DFT results

GW (G0W0 from r2SCAN) gives a nanosheet of ordered GeSe0.5Te0.5 (Pmc21, No. 26) (layer count 2) (remark: doubtful: the cells may differ in a second way, such as a distortion that only some of them made, so their differences needn't come from the stated change) a theoretical energy gap of 0.9 eV.

SCAN0 predicts that ordered Cd0.25Hg0.75Te (Pmn21, No. 31) has a theoretical energy gap of 0.9 eV.

r²SCAN predicts that CuAgSn8 (C222, No. 21) has a theoretical energy gap of 0.0 eV.

vdW-DF-cx gives a Ca2LaY(110) slab (P4mm, No. 99) (film thickness 7.9 Å) a theoretical energy gap of 0.0 eV.

GGA-PBEsol gives Cs2LuAgF6 (Fm-3m, No. 225) a theoretical energy gap of 3.0 eV.

HSE gives a La5FeAg2(010) slab (Pbam, No. 55) (film thickness 12.2 Å) a theoretical energy gap of 0.0 eV.

EV93 gives an alpha-quartz GeO2(10-11) slab (P3121, No. 152) (film thickness 3.4 Å) a theoretical energy gap of 0.7 eV. Experiment gives bulk GeO2 (hexagonal, quartz type, P3121) a band gap of 6.6 eV.

HISS gives a Sn3As2S6(10-11) slab (P-3, No. 147) (film thickness 8.8 Å) a theoretical energy gap of 2.0 eV.

HSE gives Li3NbO4 (C2/m, No. 12) a theoretical energy gap of 3.8 eV.

HSE predicts that Au2AgIn2Sn (P-4m2, No. 115) has a theoretical energy gap of 0.0 eV.

HISS gives a PbCdZn2Se4(100) slab (I-4, No. 82) (film thickness 12.2 Å) (remark: doubtful: the cells may differ in a second way, such as a distortion that only some of them made, so their differences needn't come from the stated change) a theoretical energy gap of 1.8 eV.

LDA gives Ag2CdGeTe4 (I-4, No. 82) a theoretical energy gap of 0.0 eV.